DFT results

We ran HSEsol on ordered NaIn0.5Ga0.5S2 (I-4, #82) and found that its volume is 24.2 Å³ per atom.

We ran MACE-MPA-0+D3(BJ) (machine-learned potential) on Mg2CdS2Se (Cmc21) and found that its volume is 24.5 Å³ per atom.